Simulation summary

rev-vdW-DF2 run on Ta_Ru defect 4.4 Å below the Ru(101̄1) surface finished: height of Ta above the clean surface's top atoms = -4.35 Å, displacement of Ta from the lattice site = 0.03 Å, distance from Ta to the nearest Ru = 2.67 Å, Bader charge of Ta = 1.24 e, largest displacement of a host atom = 0.06 Å
rev-vdW-DF2 run on substitutional Ta on a top-layer Si site of the Mo/Si-terminated tetragonal MoSi₂(110) surface finished: height of Ta above the clean surface's top atoms = 0.13 Å, displacement of Ta from the lattice site = 0.14 Å, distance from Ta to the nearest Si = 2.59 Å, distance from Ta to the nearest Mo = 2.69 Å, Bader charge of Ta = 0.80 e, largest displacement of a host atom = 0.14 Å